{"compound": "Tl2Nb2O7", "space_group": "Ima2", "method": "DFT-r2SCAN", "magnetic moment [μB/atom]": 0.00}
{"compound": "hexagonal SrAgP", "space_group": "P63/mmc", "method": "r2SCAN+rVV10", "magnetic moment [μB/atom]": 0.00}
{"compound": "orthorhombic Sc2ZrN3", "space_group": "Immm", "method": "DFT-r2SCAN", "magnetic moment [μB/atom]": 0.00}
{"compound": "monoclinic thallium antimony sulfide", "space_group": "P21/c", "method": "DFT-r2SCAN", "magnetic moment [μB/atom]": 0.00}